A freestanding sheet of VS₂ was studied in DFT-PBEsol, where its DOS within ~0.2 eV of EF equals 0.678 states/eV per atom, its spin polarization around the Fermi energy equals 0.33 % and its largest local magnetic moment (spin contribution) equals 0.261 Bohr magnetons.

Within DFT-PBE, NbTi₃Si₄ (space group No. 47) (+2.4% biaxial strain in the (001) plane, other dimensions held) is found to have a DOS within ~0.2 eV of EF of 0.623 states/eV per atom.

Within DFT-PBE, V₃Mn₃Pb₂ (space group No. 6) (on the lattice of V3Mn3Sn2) (remark: doubtful) is found to have a DOS within ~0.2 eV of EF of 0.763 states/eV per atom, a spin polarization around the Fermi energy of 12.77 % and a largest local magnetic moment (spin contribution) of 1.848 Bohr magnetons.

Within DFT-r2SCAN, Cd₂Si₂Sb₃I₃ (space group No. 8) is found to have a DOS within ~0.2 eV of EF of 0.289 states/eV per atom.